Calculated properties

| formula | symmetry | system | expt. | method | result |
|---|---|---|---|---|---|
| PdNiSi | P31m, No. 157 | copper substitutional on silicon (next to 3 Ni and 6 Pd), 1 in 9 | - | optB88-vdW | density of states within about 0.4 eV of the Fermi level 0.362 states/eV per atom |
| SnPbSi2Ge4 | Cm, No. 8 | - | - | DFT-PBE | transverse speed of sound in a polycrystal 2.530 km/s; elastic Debye temperature 280.8 K |
| MgMnGe | P4/nmm, No. 129 | (100) slab, 3.9 Å film | - | DFT-PBE | surface energy 1.2 J/m² |
| SiC | P3m1, No. 156 | - | SiC (6H, P63mc): band gap = 2.86 eV (300 K) | DFT (LDA) | calculated widest gap near the Fermi level 1.694 eV; calculated gap between filled and empty levels 1.694 eV |